DFT results

## the aqueous cleavage of the W-O bond of WO2(OH)-OWO2OH (a cluster model of WO3) by HF2⁻ with NH4⁺, 3 further explicit waters, etchant at 1 mol/L, its parts already together, a path on which the metal first binds the new group
ωB97M-V/SMD//B3LYP-D4 results
remark: this method missed its lab check; the metal has fewer neighbors than in many solids, so may react far more easily than its film; the metal may hold too few waters; ωB97M-V's barriers on metals are below measured ones; forms with a further bridge, which can be much lower, were left out
Gibbs energy of activation at 25 °C taken as the largest increase from the reactants or any preceding minimum: 48.9 kJ/mol
log10 of the per-bond transition state theory rate in s⁻¹ at 25 °C with 1 M preformed etchant complex: 4.2

## gaseous MoOF4, name: tetrafluorooxomolybdenum
binary-encounter-Bethe (BEB) theory on Hartree-Fock orbitals with an ωB97M-V threshold results
remark: not checked against measurements; Hartree-Fock's electronic state may differ from DFT's
total electron-impact ionization cross section at 15 eV: 0.0403 Å²
total electron-impact ionization cross section at 20 eV: 0.599 Å²
total electron-impact ionization cross section at 30 eV: 3.01 Å²
total electron-impact ionization cross section at 50 eV: 5.86 Å²
total electron-impact ionization cross section at 70 eV: 7.20 Å²
total electron-impact ionization cross section at 100 eV: 7.95 Å²

## IGZO (InGaZnO<sub>4</sub>) (P2/m, monoclinic), (Si<sub>Ga</sub> + O<sub>i</sub>) complex, Ga and Zn ordered in rows, charge +1, C1 but nearly Cs symmetry, local vibrational mode: the 4th highest of 4, mainly a stretch of Si-O
r²SCAN results
fractional contribution to the mode's kinetic energy from the larger contributor of 2 oxygen atoms 1.69 Å from the defect's silicon: 0.24
mode kinetic energy fraction on O at 1.71 Å from the defect's Si: 0.22
proportion of the vibrational mode's kinetic energy carried by an O neighbour 1.69 Å away from the Si of the defect (lesser share of 2 such neighbours): 0.21
proportion of the vibrational mode's kinetic energy localised on the oxygen of the defect: 0.19
mode kinetic energy fraction on O at 1.81 Å from the defect's Si: 0.07
proportion of the vibrational mode's kinetic energy localised on the silicon of the defect: 0.03

## clean Ru(0001) surface, dicarbonyl(cyclopentadienyl)(ethyl)ruthenium adsorbed on a full inhibitor layer of acetic acid (bound by AcOH → C2H3O2* + ½ H2; 7.6 per nm²), slab cell with a surface area of 1.57 nm²
transition-state theory on optB88-vdW//r²SCAN+rVV10 results
remark: not checked against measurements; with estimated vibrations
log10 of the molecular desorption rate constant in s⁻¹ at 150 °C: 12.1

## α-aluminium oxide, F<sub>O</sub> defect, q = -1, F relaxed into a vacancy–F_i-like complex, phonon–electron scattering omitted, n<sub>def</sub> = 1 × 10^20 cm^-3, directional avg.
r²SCAN + T-matrix and Boltzmann transport results
remark: this method missed its lab check on dopants that give free carriers
lattice thermal conductivity at room temperature with defect scattering from the mass difference only: 39.4 W/m·K

## OH-terminated amorphous SiO<sub>2</sub> (4.1 OH nm⁻²), reaction [C11H19O2]* + RuO4 → [C11H19O2]O2RuO2* at a full inhibitor layer of 2,2,6,6-tetramethyl-3,5-heptanedione (enol) (bound by Hthd + OH* → C11H19O2* + H2O; 1.4 per nm²), less one molecule per cell,, 1.45 nm² surface unit cell, gas-phase pressure of 10 Pa
transition-state theory on r²SCAN+rVV10 results
remark: not checked against measurements; an unconfirmed saddle; one patch of a glass that a learned potential made; the slab has a lower form; with estimated vibrations
E<sub>a</sub>(from adsorbed state, 250 °C) in the Arrhenius rate law: 0.40 eV
log10 of the frequency factor for reaction of the adsorbed molecule in s⁻¹ at 250 °C: 11.8
decadic logarithm of the rate coefficient in s⁻¹ for reaction out of the adsorbed state at 250 °C: 7.9
log10 of the site-normalised forward rate (s⁻¹) at 250 °C, reverse step neglected: 1.6

## La3V2N6 (I4/mmm), r2SCAN structure
r²SCAN + spin-orbit coupling + Boltzmann transport with a constant mean free path results
remark: the same calculation in r2SCAN missed its lab check; so anisotropic that a polycrystal's value can lie far from the mean
apparent carrier concentration from the magnitude of the mean Hall coefficient at 295 K: 0.397 ×10²² cm⁻³
ratio of Hall mobility to mean free path (in nm) at 295 K: 4.98 cm²/Vs

## amorphous indium gallium zinc oxide with an atomic ratio of In:Ga:Zn = 1:3:2, O atom (bonded to 2 In and 1 Ga; 3.24 Å from the defect) at interstitial H (charge -1; as H on metal; nearest metals In at 1.8 Å, Zn at 2.0 Å, In at 2.8 Å, Ga at 2.9 Å and Zn at 3.2 Å)
LAK on r²SCAN geometries results
remark: such values missed their lab check; a learned potential made the glass; usually not the lowest form at this charge
¹⁷O NMR quadrupolar coupling parameter C_Q: 3.04 MHz

## pair of neutral Rb and In atoms in vacuum, lowest electronic state found, unrestricted calculation
scalar-relativistic PBE0 results
remark: unlike r2SCAN's
N↑ − N↓ at 0.5 Å separation: 2

## ZrO<sub>2</sub>, tetragonal, S.G. P42/nmc, cation sites 3.12% Ca and 6.25% Ta, fully relaxed, single Zr<sub>29</sub>Ta<sub>2</sub>CaO<sub>64</sub> SQS
DFT-LDA results
remark: not checked against measurements
shortest edge length of the pseudo-cubic unit cell: 5.040 Å
second-longest pseudocubic lattice parameter: 5.040 Å
maximum pseudocubic lattice parameter: 5.101 Å

## diamond cubic Si (Fd-3m), Ta on Si's site, charge 0, spin 1/2, about D2d symmetry, nucleus: Si with 4 Si at 2.36 Å, 8.04 Å from the atom with the most spin, mean of 8 alike
r²SCAN on HSE06 geometries results
remark: the isotropic part lacks core polarization
isotropic part of the ²⁹Si hyperfine tensor: -1.77 MHz
axial spin-dipolar term b of the ²⁹Si A-tensor (A∥ = a<sub>iso</sub> + 2b): -0.08 MHz

## the gas-phase reaction Hf(OtBu)4 → Hf(OtBu)3 + OtBu
a collision-limit estimate on ωB97M-V//PBE0-D3(BJ) results
remark: not checked against measurements
log10 of an upper bound on the high-pressure rate constant in s⁻¹ at 200 °C: -35.8
log10 of an upper bound on the high-pressure rate constant in s⁻¹ at 300 °C: -26.1
log10 of an upper bound on the high-pressure rate constant in s⁻¹ at 400 °C: -19.2

## Al8Mo3 (C2/m), Al vacancy, cell with β = 101°
GGA-PBEsol results
remark: the same calculation in r2SCAN missed its lab check on diffusion in compounds; the path runs obliquely to this direction
activation energy for migration along [001]: 1.03 eV
activation energy for diffusion along c (formation + migration), stoichiometric crystal at 300 °C: 3.14 eV

## N-incorporated SiO<sub>2</sub> on the polar surfaces of 4H-SiC, C atom (bonded to 4 Si at 1.74 to 1.85 Å; 2.2 Å from the defect's centre; 1.8 Å into the 4H-SiC from the interface at the Si face (0001) of 4H-SiC) at a C dangling bond (backed by three Si, a C adatom over a second-layer C) (charge 0; spin moment 1 μB; 0.4 Å into the amorphous SiO2 from the interface at the Si face (0001) of 4H-SiC) in a stack
HSE06 ΔSCF results
remark: atoms' shifts narrowly missed their lab check; one small model of the interface; the mean of any spin-split line
defect-induced shift in the C 1s binding energy of the same atom: 0.25 eV

## reaction [ZnF(H<sub>2</sub>O)<sub>5</sub>]⁺ (octahedral, singlet) → [ZnF(H<sub>2</sub>O)<sub>4</sub>]⁺ (trigonal bipyramidal, singlet) in water, balanced with H2O(l)
r²SCAN-D4/SMD//B3LYP-D4 with no outer waters results
remark: not checked against measurements
standard free energy change ΔG° at 25 °C: 7.3 kJ/mol

## pair of neutral Tc and Hg atoms in vacuum, lowest-energy electronic solution found, vs. two non-interacting atoms
scalar-relativistic LDA results
remark: not checked against measurements
interaction energy at a separation of 2.6 Å: -0.726 eV

## gaseous IO, name: iodine monoxide
binary-encounter-Bethe (BEB) theory on Hartree-Fock orbitals with an ωB97M-V threshold results
remark: not checked against measurements
total electron-impact ionization cross section at 70 eV: 5.92 Å²
total electron-impact ionization cross section at 100 eV: 5.67 Å²
total electron-impact ionization cross section at 200 eV: 4.41 Å²
total electron-impact ionization cross section at 500 eV: 2.56 Å²
total electron-impact ionization cross section at 1000 eV: 1.55 Å²

## the gas-phase reaction AlH3(N(CH3)3) → AlH2(N(CH3)3) + H
rev-vdW-DF2//PBE0-D3(BJ) results
remark: not checked against measurements
reaction enthalpy at 298 K: 360.3 kJ/mol

## an O vacancy holding one H in amorphous In-Zn oxide (In:Zn = 1:1), mean over 4 sites with 3 In + 1 Zn around the site
HSE results
remark: a learned potential made the glass; not checked against measurements; in r2SCAN it would probably ionise first at some sites
lowest single-hop barrier from metal-bound H to hydroxyl, charge state +1: 1.22 eV

## SiF<sub>3</sub>CH<sub>3</sub>_ads → SiF<sub>2</sub>CH<sub>3</sub>_ads + F_ads on silicon-terminated TaSi<sub>2</sub>(10-12)
rev-vdW-DF2 results
length of the breaking Si-F bond in the transition state: 1.79 Å
transition-state imaginary-mode wavenumber with immobile slab atoms, sign dropped: 88 cm⁻¹
Q<sub>ads</sub>^TS (Bader, net): -0.33 e
zero-point energy correction to the forward activation energy: -0.03 eV

## reaction MoO<sub>2</sub>Br<sub>2</sub>* + H* → MoO<sub>2</sub>Br* + HBr* on Si-terminated tetragonal MoSi<sub>2</sub>(112)
optB88-vdW//rev-vdW-DF2 results
remark: this method puts whole depositions too far uphill; the surface itself rearranges
ΔE<sub>r</sub> (each adsorbed species calculated separately): 0.82 eV

## CH<sub>2</sub>C(a) → CHC(a) + H(a) on the Si-terminated (111) face of TiSi<sub>2</sub>, Strukturbericht C54
harmonic transition-state theory on r²SCAN+rVV10//rev-vdW-DF2 results
remark: the same calculation in rev-vdW-DF2 missed its lab check on barriers
log10(k<sub>f</sub>/s⁻¹) at 200 °C: 1.7
log10(k<sub>f</sub>/s⁻¹) at 300 °C: 3.7
log10(k<sub>f</sub>/s⁻¹) at 400 °C: 5.1
300 °C reverse rate constant per site at unit coverages, log10(k/s⁻¹): 5.8

## amorphous indium gallium zinc oxide with an atomic ratio of In:Ga:Zn = 4:1:1, O atom (bonded to 2 In and 1 Ga; to 3 In and 1 Ga without the defect; 1.68 Å from the defect) at interstitial H (charge -1; as a hydroxyl; nearest metals Ga at 2.5 Å, In at 2.6 Å, In at 2.7 Å, Ga at 2.8 Å and In at 3.1 Å)
LAK on r²SCAN geometries results
remark: such values missed their lab check; a learned potential made the glass; metals trap two of the electrons, and in HSE06 such forms are almost never as stable as charge +1; includes a lasting rearrangement of the glass
¹⁷O NMR quadrupolar coupling parameter C_Q: 1.96 MHz

## otherwise H-covered Si(001)-2×1, reaction Si3H8(g) → SiH(SiH3)2* + H* (dissociative adsorption) at the two atoms of one dimer (bare Ge and bare Ge), 2.36 nm² cell
transition-state theory on rev-vdW-DF2//r²SCAN+rVV10 results
remark: r2SCAN+rVV10 missed its lab check on barriers
log10 r (r in s⁻¹ per free site), from the gas phase at 1 Torr and 400 °C: 0.3
log10 r (r in s⁻¹ per free site), from the gas phase at 1 Torr and 600 °C: 0.4
log10 r (r in s⁻¹ per free site), from the gas phase at 1 Torr and 800 °C: 0.6
log10 r (r in s⁻¹ per free site), from the gas phase at 1 Torr and 1000 °C: 0.7
log10 k<sub>ads</sub>→TS (k in s⁻¹) at 400 °C: 8.5
log10 k<sub>ads</sub>→TS (k in s⁻¹) at 600 °C: 9.3